DFT (PBEsol) gives LuNi₂Sn intermetallic [Fm3̄m] (on the lattice of LiNi2Sn) a mean distance to the nearest neighbour of 2.563 Å and a mean distance from the Lu site to its 8 nearest neighbours of 2.563 Å.